Simulation summary

Within rev-vdW-DF2, the band of the O-H stretch of OH bonded to Hf (the higher in wavenumber of 2 such; one mode per cell) at the reacting site after the step Hf-O-H* + Ti(OMe)4 → Hf-O-Ti(OMe)3* + MeOH (earlier: HfCl4 binds at O-H and loses Cl as HCl, then H2O replaces the grafted group's Cl with OH, releasing HCl (three times)) on OH-terminated α-cristobalite SiO2(101) with 4.9 single Si-OH groups per nm² (supercell cross-section 1.6 nm²) (remark: not checked against measurements; the product may have lower forms) is found to have an infrared intensity (per cell, field normal to the surface) of 5.9 km/mol.